Computed values

DFT-HSE06 gives an oxygen dopant on a phosphorus site (O_P) in ordered KMgAs0.5P0.5 (No. 99) a transition level above valence band (+1/0) of 1.74 eV and a transition level below conduction band (+1/0) of 0.53 eV. DFT-HSE06 gives a native bismuth interstitial (Bi_i) in BiSbTe3 (No. 10) a transition level above valence band (+3/+1) of 0.55 eV and a transition level below conduction band (+3/+1) of 0.10 eV. r²SCAN with HSE06 band edges predicts that a nitrogen dopant on a sulfur site (N_S) in Ag7PS6 (No. 198) (site 12b at 0.11 0.62 0.12) has a transition level above valence band (0/-1) of 0.12 eV and a transition level below conduction band (0/-1) of 1.85 eV. r²SCAN with HSE06 band edges gives Li on Zn's site in SrZn2O3 (Immm) (remark: further charges may be stable) a transition level above valence band (+1/-1) of 0.09 eV and a transition level below conduction band (+1/-1) of 2.89 eV. r²SCAN with HSE06 band edges gives an antimony dopant on a tin site (Sb_Sn) in pyrite-type tin dioxide (No. 205) a transition level above valence band (+1/0) of 2.56 eV and a transition level below conduction band (+1/0) of 0.01 eV. When SnO2 (rutile, P42/mnm) is measured, the defect level below the conduction band is 0.0275 eV (for Sb, donor, donor density 9.4e16 cm-3) and the defect level below the conduction band is 0.034 eV (for Sb, donor, donor density 9.2e15 cm-3). r²SCAN with HSE06 band edges gives interstitial Se in Be4Te3Se (P-4m2) (remark: further charges may be stable) a transition level above valence band (0/-2) of 2.42 eV and a transition level below conduction band (0/-2) of 0.20 eV. DFT-r2SCAN gives Al on Si's site next to Mg on Si's site in alpha-quartz SiO2 (P3221) a transition level above valence band (-1/-2) of 2.33 eV. DFT-HSE06 predicts that an oxygen–vacancy defect pair (O_N–V_Al) in w-aluminum nitride has a transition level above valence band (+1/0) of 1.18 eV, a transition level below conduction band (+1/0) of 4.42 eV, a transition level above valence band (0/-1) of 1.95 eV, a transition level below conduction band (0/-1) of 3.65 eV, a transition level above valence band (-1/-2) of 2.42 eV and a transition level below conduction band (-1/-2) of 3.18 eV.